{"formula": "individual Ti adatom on Au(111) at +1.5% (tensile) in-plane biaxial strain", "xc": "r2SCAN+rVV10", "distance to the closest Au atom at the energetically most favorable site [Å]": 2.54, "adatom z coordinate at its ground-state site, with the clean surface's topmost atom at z = 0 [Å]": 1.60, "Bader charge at the most stable site [e]": 1.28, "unsigned Hirshfeld spin moment of the adatom in its ground-state adsorption site [Bohr magnetons]": 1.69, "E_hcp − E_fcc [eV]": -0.033}